## Ru₁₆TiCa₇O₄₈ (P31m)
DFT (r2SCAN) results
volume per atom: 12.4 Å³ per atom